{"formula": "CoAu8", "sg": "I4/mmm", "case": "(100) surface, 17.4 Å film", "xc": "PBEsol", "remark": "not the ground state", "net magnetization [Bohr magnetons per atom]": 0.20}
{"formula": "AlCa2Cu4Zn3", "sg": "P-4m2", "xc": "vdW-DF-C09", "density of states within about 0.4 eV of the Fermi energy [states/eV per atom]": 0.435}
{"formula": "Cs2I6Ta", "sg": "Fm-3m", "xc": "PET-OMat-S (machine-learned potential)", "cell volume per atom [Å^3/atom]": 46.7}
{"formula": "AuMg2Rh", "sg": "P4/mmm", "case": "(110)-oriented surface, 9.1 Å film", "xc": "HISS+SOC", "calculated energy band gap [eV]": 0.00}